DFT results

## low-density non-crystalline InGaZnO₄ (mass density 5.53 g/cm³), O atom (bonded to 2 In, 1 Ga and 1 Zn; 3.01 Å from the defect) at an O vacancy holding one H (charge -1; as H on metal; the missing O was bonded to 1 Ga and 3 Zn; nearest metals Zn at 2.0 Å, Ga at 2.2 Å, Zn at 2.5 Å, Zn at 2.5 Å and Zn at 2.7 Å)
DFT-r2SCAN results
remark: not checked against measurements; a learned potential made the glass; it may ionize in a larger cell; metals trap two of the electrons, and in HSE06 such forms are almost never as stable as charge +1; without the cell's charged background, about 0.2 eV higher per unit of positive charge; with the core hole its sign may differ
initial-state O 1s binding energy relative to the average for oxygen in the defect-free film: 0.19 eV
initial-state O 1s core-level binding energy shift relative to the same atom in the defect-free structure: 0.42 eV

## a-SiO₂ with an OH site density of 4.1 sites/nm², inhibitor layer of 1,2-ethanedithiol (bound by ethanedithiol → C2H5S2* + H*, opening a bond of the surface), 1.45 nm² cell
optB88-vdW//r2SCAN+rVV10 results
remark: r2SCAN+rVV10 missed its lab check on layers' densities and losses; one patch of a glass that a learned potential made; sensitive to the site; the slab has a lower form; this layer may not form
mean reaction energy of the molecules added between 0 and 0.7 per nm²: -1.33 eV
mean reaction energy of the molecules added between 0.7 and 1.4 per nm²: -0.15 eV
mean reaction energy of the molecules added between 1.4 and 2.1 per nm²: -0.53 eV
mean reaction energy of the molecules added between 2.1 and 2.8 per nm²: -0.42 eV
mean reaction energy of the molecules added between 2.8 and 3.4 per nm²: -0.51 eV
mean reaction energy of the molecules added between 3.4 and 4.1 per nm²: 0.02 eV